Computed values

| compound | space group | case | method | remark | calculated energy gap [eV] |
|---|---|---|---|---|---|
| BaPtO3 | P63/mmc | - | hybrid DFT (HSE06) | doubtful | 3.56 |
| Hg4ZnSeTe4 | R3m | +1% axial strain in the [0001] direction | PBE0-1/3 | - | 1.02 |
| Co2Ga2Se5 | P-3m1 | at a pressure of 4.5 GPa | hybrid DFT (HSE06) | - | 0.00 |
| PdNiAu6 | I4/mmm | -2% biaxial strain in the (001) plane | DFT (LDA) | - | 0.00 |